{"formula": "monoclinic Ni₂BC", "sg": "Cc", "xc": "r²SCAN", "density of states within about 0.4 eV of the Fermi level [states/eV per atom]": 0.443, "energy relative to the Amm2 order [meV/atom]": 25.40}